According to r2SCAN, zinc on the Si sublattice at the Σ11 (113)[11̄0] symmetric tilt grain boundary in fluorite CoSi₂ (2.13 solutes per nm² of boundary) has a shortest Zn-Co distance of 2.47 Å, a shortest Zn-Si distance of 2.51 Å and an expansion normal to the boundary, relative to the clean one of 0.03 Å.